Formula	Case	Functional	Remark	Result
gas-phase dissociation C5Me5 → C9H12 (SMILES CC1=C(C)C(C)=C(C)[C]1) + CH3	parent molecule: pentamethylcyclopentadienyl radical	ωB97M-V//ωB97X-D3(BJ)	not checked against measurements	energy required to break the bond at T = 0 K 4.54 eV
a-Si<sub>3</sub>N<sub>4</sub> surface bearing 4.3 NH<sub>2</sub> groups and 4.3 NH groups per nm²	HfCl4 adsorbed on a full inhibitor layer of pivalic acid (bound by tBuCOOH + NH2* → C5H9O2* + NH3; 3.4 per nm²), 1.16 nm² periodic slab model	transition-state theory on HSE06-D3(BJ)//r2SCAN+rVV10	not checked against measurements; one patch of a glass that a learned potential made; the slab has a lower form; with estimated vibrations	log10 of the molecular desorption rate constant in s⁻¹ at 150 °C 12.4